## Ti$_3$Rh$_2$NiGa$_2$Al (Amm2)
r²SCAN results
density of states within about 0.2 eV of the Fermi energy: 0.282 states/eV per atom

## FePb (P6/mmm), magnetic ordering: UUD
PBEsol results
density of states within about 0.2 eV of the Fermi energy: 1.211 states/eV per atom
spin polarization ratio near the Fermi energy: 10.37 %
largest on-site spin moment: 2.047 μB

## PdSn3Bi3 (I4mm)
HSE06 results
density of states within about 0.2 eV of the Fermi energy: 0.574 states/eV per atom

## MnNi7 (Fm-3m), at 8 GPa
r²SCAN results
density of states within about 0.2 eV of the Fermi energy: 0.870 states/eV per atom
spin polarization ratio near the Fermi energy: -68.23 %
largest on-site spin moment: 3.501 μB